Simulation summary

Within DFT-HSE06, Pb substituting for As in Cu3AsS4 (P-43m) (1 in 4) (remark: doubtful: it includes the strain energy of another functional's geometry) is found to have a substitution energy E_sub of 0.00 eV.

Cd4Zn2Se3STe2 (Cm) was studied in PBEsol+D3(BJ) (remark: doubtful: it includes the strain energy of another functional's geometry), where its formation enthalpy equals -0.36 eV/atom.

Al substituting for Hg (site 4 of 4) in Hg4Zn3Te7 (Cm) (1 in 12) was studied in DFT-r2SCAN, where its a equals 7.756 Å, its b-axis lattice constant equals 4.511 Å, its c equals 26.00 Å, its avg. dopant–NN distance (4 neighbors) equals 2.639 Å and its relative variation of the volume per atom equals -0.250 %.

The (010) surface of SrHOBr (C2/m) (6.4 Å film) was studied in DFT-HSE06, where its film thickness t from the outermost nuclear positions equals 4.791 Å and its shortest interatomic distance equals 0.956 Å.

Within DFT-r2SCAN, Sn substituting for Ge (Sn_Ge) (next to 2 C and 2 Si) in Ge2Si7C (Imm2) (10% Sn) is found to have an a of 3.727 Å, a b-axis lattice constant of 3.766 Å, a c of 26.60 Å, an avg. dopant–NN distance (4 neighbors) of 2.421 Å and a relative variation of the volume per atom of 0.906 %.

Sb4SeSTe4 (Pm) was studied in vdW-DF3-opt2, where its volume per atom equals 30.7 Å³/atom.

Within DFT-PBEsol, AgCdInS3 (Cm) (remark: without LO-TO splitting) is found to have an ω_max(Γ) of 329 cm-1.

Within DFT-PBEsol, a neutral W-on-Al antisite (W_Al) (next to 6 Al and 6 Ti) in Ti3WAl2C2 (P3m1) (32-atom cell) is found to have a density of states within about 0.4 eV of the Fermi energy of 0.490 states/eV per atom.

Within r²SCAN+SOC, a (001)-oriented surface of SbP5 (P21/m) (10.8 Å film) (remark: doubtful: it includes the strain energy of another functional's geometry) is found to have an E_surf of 0.36 J m⁻².

Within DFT-r2SCAN, a film, in (11-20) orientation, of Pt2Al3 (about 8 Å thick) is found to have a density of states within about 0.2 eV of the Fermi energy of 0.260 states/eV per atom.

The (001) surface of VMo2 (I4/mmm) (13.8 Å film) was studied in DFT-r2SCAN, where its density of states within about 0.2 eV of the Fermi energy equals 1.085 states/eV per atom.

A neutral Ag vacancy (next to 3 Ag and 9 Pt) in Pt2Ag (P3) (36-atom cell) was studied in DFT-r2SCAN, where its density of states within about 0.4 eV of the Fermi energy equals 0.819 states/eV per atom.

Al substituting for Si (Al_Si) in CaFe2Si2 (I4/mmm) (1 in 10) was studied in DFT-HSE06 (remark: doubtful: it includes the strain energy of another functional's geometry), where its substitution energy E_sub equals 0.88 eV.

The (100) surface of CoNiInSb (P21) (14.6 Å film) was studied in r²SCAN+rVV10, where its work function φ equals 4.50 eV.

Within HSE12s, a (11-20)-oriented surface of MgIr2Zn6 (R-3m) (14.6 Å film) is found to have a work function φ of 3.82 eV.

Within PET-OMAD-S (machine-learned potential), Ca2Rh2In7Sn (Pmm2) (middle pair) (remark: doubtful: the cell, or its vacuum, may be too small for this result) is found to have a defect pairing energy (negative when pairing is favourable) of 0.015 eV.

ilmenite-type zinc metasilicate was studied in DD-RSH-CAM, where its computed widest band gap in the vicinity of the Fermi level equals 7.874 eV and its computed energy separation between the highest filled and lowest empty states equals 7.874 eV.

In substituting for Zn (In_Zn) (site 1 of 6) in Mg2Zn6S7Se (Cm) (1 in 12) was studied in DFT-r2SCAN, where its substitution energy E_sub equals 1.85 eV.

Within optB88-vdW, Au substituting for Zn (Au_Zn) in Nb4ZnC2P (P-6m2) (1 in 4) (remark: doubtful: it includes the strain energy of another functional's geometry) is found to have a substitution energy E_sub of -0.22 eV.

A (100)-oriented surface of BeTl2SiTe4 (I-42m) (12.5 Å film) was studied in HISS+SOC, where its E_vac − E_CBM equals 5.13 eV.

As substituting for Ir in L10 VIr (P4/mmm) (1 in 16) was studied in DFT-r2SCAN, where its a equals 2.718 Å, its c equals 3.696 Å, its avg. dopant–NN distance (12 neighbors) equals 2.721 Å and its relative variation of the volume per atom equals 0.078 %.

Within DFT-HSE06, a neutral Pd-on-Ta antisite (Pd_Ta) in Ta2Pd9Te (P4/mmm) (24-atom cell, from the pure elements) (remark: doubtful: it includes the strain energy of another functional's geometry) is found to have a ΔE_f of 1.20 eV.

Within BEEF-vdW, Bi substituting for Ge (Bi_Ge) (4-fold site) in Sn2Ge3SiN8 (Imm2) (1 in 6) (remark: doubtful) is found to have a net spin magnetisation per cell of 0.249 μ_B and a largest local spin magnetic moment μ_spin of 0.051 μ_B.

A 2D sheet of CuTeSeCl (P21/c) (1 layer) was studied in r²SCAN+D3(BJ), where its m_e* equals 1.46 m₀.

Within r²SCAN+D3(BJ), Ta4Mo4S2Se13I (Cm) is found to have an a of 11.70 Å, a b-axis lattice constant of 6.749 Å and a c of 14.24 Å.

Na substituting for Sr in BaSr2Pd (Cmcm) (1 in 12) was studied in MS1 (remark: doubtful: it includes the strain energy of another functional's geometry), where its substitution energy E_sub equals 0.28 eV.

S substituting for O (S_O) (site 3 of 3) in brownmillerite-type dicalcium aluminate (1 in 20) was studied in DFT-PBEsol, where its substitution energy E_sub equals 3.57 eV.

Within DFT-r2SCAN, a (010)-oriented surface of Zr2Mo3Si4 (P21/c) (6.7 Å film) is found to have an E_surf of 2.36 J m⁻².

BaLaAgS3 (P21/m) was studied in DFT-PBEsol, where its m_h* (harmonic average over directions) equals 0.691 m₀, its isotropic shear modulus μ (Hill approximation) equals 31.46 GPa, its Young's modulus (Voigt–Reuss–Hill average) equals 81.03 GPa, its Poisson's ratio ν_H in the Hill approximation equals 0.288 and its v_L (polycrystal) equals 4.394 km/s.

Within DFT-r2SCAN, a (11-20)-oriented surface of CuGePSe (R3m) (9.6 Å film) is found to have an average nearest-neighbor distance of 2.284 Å, a film thickness t from the outermost nuclear positions of 8.467 Å and a shortest interatomic distance of 2.206 Å.

Within WC, a (010)-oriented surface of Al3PAs2 (Imm2) (6.0 Å film) is found to have an E_vac − E_CBM of 5.01 eV.

Within DFT-r2SCAN, a (010)-oriented surface of LaCrS3 (Pnma) (7.5 Å film) is found to have a net magnetic moment μ of 0.60 μ_B/atom.